Compound; Space group; Case; Functional; Result
RuAl; Pm-3m; free-standing 0.75 nm thick (100) film, 5 atomic layers, both faces Al-terminated, with 5.6 H atoms/nm² adsorbed in an ordered layer on the top face, 300 K, current along [010], by projection on atomic spheres; r2SCAN; "ballistic conductance projected onto the H adsorbate, normalized to the total 0.3 %; relative contribution of atomic layer 1 from the top (aluminum) to the ballistic conductance 2.0 %; relative contribution of atomic layer 2 from the top (ruthenium) to the ballistic conductance 63.6 %; relative contribution of atomic layer 3 from the top (aluminum) to the ballistic conductance 1.4 %; relative contribution of atomic layer 4 from the top (ruthenium) to the ballistic conductance 31.3 %; relative contribution of atomic layer 5 from the top (aluminum) to the ballistic conductance 1.3 %"
RhSi; P213; free-standing 1.16 nm diameter [110] nanowire, 54 atoms per repeat, as Rh27Si27, 300 K, current along the wire, by projection on atomic spheres; r2SCAN; ballistic conductance fraction at undercoordinated sites 74.0 %
CoSi2; Fm-3m; free-standing 3.07 nm thick (111) film, 30 atomic layers, both faces Si-terminated and cut 0.77 Å above the next Co layer, with 8.2 O atoms/nm² adsorbed in an ordered layer on the top face, 300 K, current along [10-1], by projection on atomic spheres; r2SCAN; relative contribution of atomic layer 30 from the top (silicon) to the ballistic conductance 1.8 %
CuAl2; I4/mcm; free-standing 2.83 nm thick (110) film, 27 atomic layers, both faces Al-terminated and cut 0.77 Å above the next Cu layer, 300 K, current along [001], by projection on atomic spheres; r2SCAN; "relative contribution of atomic layer 1 from the top (aluminum) to the ballistic conductance 1.6 %; relative contribution of atomic layer 2 from the top (copper) to the ballistic conductance 8.6 %; relative contribution of atomic layer 3 from the top (aluminum) to the ballistic conductance 1.8 %; relative contribution of atomic layer 4 from the top (aluminum) to the ballistic conductance 3.3 %; relative contribution of atomic layer 5 from the top (aluminum) to the ballistic conductance 1.9 %; relative contribution of atomic layer 6 from the top (copper) to the ballistic conductance 8.1 %"
NiSi2; Fm-3m; free-standing 4.97 nm thick (111) film, 48 atomic layers, both faces Si-terminated and cut 0.78 Å above the next Ni layer, 300 K, current along [10-1], by projection on atomic spheres; r2SCAN; "relative contribution of atomic layer 25 from the top (silicon) to the ballistic conductance 1.1 %; relative contribution of atomic layer 26 from the top (nickel) to the ballistic conductance 3.9 %; relative contribution of atomic layer 27 from the top (silicon) to the ballistic conductance 1.1 %; relative contribution of atomic layer 28 from the top (silicon) to the ballistic conductance 1.1 %; relative contribution of atomic layer 29 from the top (nickel) to the ballistic conductance 4.0 %; relative contribution of atomic layer 30 from the top (silicon) to the ballistic conductance 1.1 %"
scandium trialuminide; Pm-3m, cubic; self-supporting film (orientation (111), thickness 1.89 nm), thickness: 8 atomic layers, top-side adsorbate: ordered H at 3.5 atoms/nm², temperature: 300 K, transport direction: [10-1], partitioning: atomic-sphere projection; r2SCAN; "ballistic conductance projected onto the H adsorbate, normalized to the total 0.3 %; relative contribution of atomic layer 1 from the top (aluminum and scandium) to the ballistic conductance 13.6 %; relative contribution of atomic layer 2 from the top (aluminum and scandium) to the ballistic conductance 12.9 %; relative contribution of atomic layer 3 from the top (aluminum and scandium) to the ballistic conductance 9.6 %; relative contribution of atomic layer 4 from the top (aluminum and scandium) to the ballistic conductance 10.7 %; relative contribution of atomic layer 5 from the top (aluminum and scandium) to the ballistic conductance 10.8 %"
copper; Fm-3m, cubic; self-supporting film (orientation (110), thickness 0.76 nm), thickness: 6 atomic layers, top-side adsorbate: ordered O at 5.5 atoms/nm², temperature: 300 K, transport direction: [1-10], partitioning: atomic-sphere projection; r2SCAN; relative contribution of atomic layer 6 from the top to the ballistic conductance 15.1 %
ruthenium; P6₃/mmc, hexagonal; self-supporting film (orientation (0001), thickness 1.71 nm), thickness: 8 atomic layers, top-side adsorbate: ordered O at 7.9 atoms/nm², temperature: 300 K, transport direction: [11-20], partitioning: atomic-sphere projection; r2SCAN; "ballistic conductance projected onto the O adsorbate, normalized to the total 0.9 %; relative contribution of atomic layer 1 from the top to the ballistic conductance 13.5 %; relative contribution of atomic layer 2 from the top to the ballistic conductance 12.4 %; relative contribution of atomic layer 3 from the top to the ballistic conductance 10.2 %; relative contribution of atomic layer 4 from the top to the ballistic conductance 11.9 %; relative contribution of atomic layer 5 from the top to the ballistic conductance 11.7 %"